formula; space group; case; functional; remark; result; lab value
MoP2; Cmc21; (100) surface, 6.2 Å film; r2SCAN+rVV10; -; specific surface energy 2.67 J/m^2; -
LaAuZnAs2; P3m1; -; MACE-MPA-0 (machine-learned potential); -; atomic volume 23.1 Å3/atom; -
(001)-oriented NiPS surface; P2_1/c; 10.9 Å film; r2SCAN+rVV10; -; vacuum work function 5.19 eV; -
MgSc2Ru4Al; P4/mmm; -; HSE12s; -; mean density of states in a window of roughly ±0.4 eV centred on E_F 0.659 states/eV per atom; -
SrCa2Au; P4mm; (110) surface, 5.3 Å film; DFT-LDA; doubtful: it includes the strain energy of another functional's geometry; specific surface energy 0.73 J/m^2; -
CoPd2Ni5; R3m; -; DFT-LDA; doubtful: it includes the strain energy of another functional's geometry; enthalpy of formation 0.10 eV/atom; -
(11-20)-oriented YInSnBr6 surface; P312; 14.8 Å film; SOGGA; doubtful: it includes the strain energy of another functional's geometry; specific surface energy 0.19 J/m^2; -
cubic Mn7CdO12; -; neutral vacant manganese site (4-fold site), 40-atom cell; r²SCAN; -; "mean density of states in a window of roughly ±0.4 eV centred on E_F 0.172 states/eV per atom; electron spin polarization in an energy window around E_F 99.94 %; total magnetization of the cell 47 μB; maximum site-projected spin moment 3.576 μB"; -
(110)-oriented TiGeO4 surface; C2/m; 3.5 Å film; r2SCAN+D3(BJ); -; calculated band gap 3.33 eV; -
Y6AsBi4Sb; C2; -; SevenNet-l3i5 (machine-learned potential); -; "VRH shear modulus G 24.50 GPa; E_Hill 63.97 GPa; frequency of the highest optical mode at Γ in the computed cell 153.2 cm-1; mixing energy relative to Y6AsSb5 and Y6AsBi5 in the C2/m structure 2.152 meV/atom; Poisson's ratio from the Hill-averaged bulk and shear moduli 0.305; v_L (polycrystal) 3.501 km s⁻¹"; -
CdHg2ZnS4; I-42m; -; Stillinger-Weber (force field); -; atomic volume 23.7 Å3/atom; -
(100)-oriented MgPtIn surface; I4mm; 13.9 Å film; HSE; -; mean density of states in a window of roughly ±0.2 eV centred on E_F 0.198 states/eV per atom; -
In2ZrCl6; C2/m; (001) surface, 17.2 Å film; GGA-PBEsol; -; "mean nearest-neighbour distance 2.595 Å; vertical distance between the film's topmost and bottommost nuclei 14.60 Å; separation of the closest pair of atoms 2.448 Å"; -
TaMo3CN3; P3m1; neutral C vacancy, 32-atom cell; r²SCAN; -; mean density of states in a window of roughly ±0.4 eV centred on E_F 0.406 states/eV per atom; -
B2 MnPd; Pm-3m; -; r²SCAN; -; "mean density of states in a window of roughly ±0.4 eV centred on E_F 0.477 states/eV per atom; maximum site-projected spin moment 4.177 μB"; MnPd (CuAuI type, P4/mmm): ordered moment 4.4 μB (for Mn, 298 K, neutron diffraction)
Zr4CSb2As; -; (11-20) film, about 7 Å thick, with P for the outermost Sb; HSE; -; calculated band gap 0.00 eV; -
LaIrAs2; R-3m; (11-20) surface, 6.1 Å film; r²SCAN; -; vacuum work function 3.62 eV; -
Pd2AuTe6; P-31m; -; PET-OMAD-S (machine-learned potential); -; "elastic tensor component C44 42.41 GPa; Poisson's ratio from the Hill-averaged bulk and shear moduli 0.320; v_L (polycrystal) 3.559 km s⁻¹; aggregate shear-wave velocity V_S 1.830 km s⁻¹; Debye temperature Θ_D from the average sound velocity 210.7 K"; -
B3 magnesium selenide; -; silicon-for-magnesium substitution, 6.25% Si; DD-r2SCANH; -; "calculated width of the largest electronic gap close to E_F 2.727 eV; calculated HOMO-LUMO gap 2.727 eV"; undoped MgSe (zinc blende, F-43m): band gap 4.05 eV (300 K)
Rh8Al; I4/mmm; (110) surface, 22.7 Å film; PET-OMAD-S (machine-learned potential); -; specific surface energy 2.47 J/m^2; -
(001)-oriented Co8In surface; I4/mmm; 3.6 Å film; HSE; doubtful: it includes the strain energy of another functional's geometry; specific surface energy 1.51 J/m^2; -
(001)-oriented YPdAl surface; Pnma; 7.7 Å film; MS1; doubtful: it includes the strain energy of another functional's geometry; specific surface energy 1.49 J/m^2; -
(010)-oriented MnFe3Co surface; Cm; 7.9 Å film; r²SCAN; -; "mean density of states in a window of roughly ±0.2 eV centred on E_F 0.716 states/eV per atom; electron spin polarization in an energy window around E_F -60.50 %; maximum site-projected spin moment 3.901 μB"; -
(100)-oriented SrPdMnGe2 surface; I-4m2; 8.5 Å film; rev-vdW-DF2; doubtful: it includes the strain energy of another functional's geometry; specific surface energy 1.27 J/m^2; -
CaZnAl; Imm2; -; SevenNet-l3i5 (machine-learned potential); -; min. optical phonon freq. at Γ (imag. as negative) 76.20 cm-1; -
SnGeSi2O8; P2/m; Sb substituting for Sn, 1 in 4; SevenNet-0 (machine-learned potential); -; ΔE_sub 1.18 eV; -
SrLaCu2As2; P-3m1; barium-for-strontium substitution, 1 in 4; GGA-PBEsol; -; ΔE_sub 0.25 eV; -
chalcopyrite copper thiogallate; -; tin-for-copper substitution, 1 in 8; r2SCAN+rVV10; doubtful: it includes the strain energy of another functional's geometry; ΔE_sub 3.13 eV; -
barium yttrium oxide; Cmcm; neutral vacant yttrium site, 28-atom cell; DFT-LDA; -; "total magnetization of the cell 3 μB; maximum site-projected spin moment 0.643 μB"; -
BaFeTeO6; P312; neutral tellurium interstitial, 27-atom cell; PBEsol+SOC; doubtful: the moment doesn't fit the electron count, so bands are partly filled on this k-mesh; "total magnetization of the cell 11.87 μB; maximum site-projected spin moment 3.427 μB; highest atom-resolved orbital moment m_L in absolute value 0.074 μB"; -
(010)-oriented La3Co2Ni4 surface; C2/m; 7.9 Å film; r2SCAN+rVV10; -; vacuum work function 3.31 eV; -
Ag3Te2; P2; lithium-for-silver substitution (10-fold site), 1 in 18; r2SCAN+rVV10; -; mean density of states in a window of roughly ±0.4 eV centred on E_F 0.470 states/eV per atom; -